DFT results

Compound; Method; Result
the reaction TiH(NH2)* → TiH* + NH2* on N/Ti-terminated TiN(100); rev-vdW-DF2; "length of the breaking Ti-N bond in the transition state 3.33 angstrom; abs(ν_imag) at the TS, rigid slab 94 1/cm; transition-state net Bader charge of the adsorbate -0.33 e; ZPE correction to the forward barrier -0.01 eV"
reaction Ti(N(CH3)2)* + H* → Ti* + HN(CH3)2* on Al-terminated Al3Ti(110); rev-vdW-DF2; "length of the breaking Ti-N bond in the transition state 2.33 angstrom; d(N–H) at the transition state for the incipient bond 1.26 angstrom; abs(ν_imag) at the TS, rigid slab 1104 1/cm; transition-state net Bader charge of the adsorbate 0.10 e; ZPE correction to the forward barrier -0.01 eV"
reaction Ti(N(CH3)2)Cl2* → TiCl2* + N(CH3)2* on Si/Ti-terminated C54-TiSi2(131) (axes a < b < c); rev-vdW-DF2; "length of the breaking Ti-N bond in the transition state 2.90 angstrom; abs(ν_imag) at the TS, rigid slab 60 1/cm; transition-state net Bader charge of the adsorbate -0.73 e; ZPE correction to the forward barrier 0.01 eV"
reaction Ti(N(CH3)2)2* → Ti(N(CH3)2)* + N(CH3)2* on Al-terminated γ-TiAl(110); rev-vdW-DF2; "length of the breaking Ti-N bond in the transition state 2.94 angstrom; abs(ν_imag) at the TS, rigid slab 125 1/cm; transition-state net Bader charge of the adsorbate -0.81 e; ZPE correction to the forward barrier -0.04 eV"
the reaction Ti(N(CH3)2)(Cp)* → Ti(Cp)* + N(CH3)2* on Si-terminated TiSi(210) (axes b < c < a); rev-vdW-DF2; "length of the breaking Ti-N bond in the transition state 3.36 angstrom; abs(ν_imag) at the TS, rigid slab 78 1/cm; transition-state net Bader charge of the adsorbate 0.16 e; ZPE correction to the forward barrier -0.05 eV"